r2SCAN+U predicts that NiAlO(AsO4) [Pnma] has a theoretical band gap of 3.27 eV.
an optimally tuned hybrid with spin-orbit coupling gives VK2SbSe2S3 [Ama2] a theoretical band gap of 2.86 eV.
r²SCAN gives CuTe [Cm] (no spin) a theoretical band gap of 0.00 eV.
GGA-PBEsol gives Mo3Ti8Ge4C9 [R-3m] a theoretical band gap of 0.00 eV.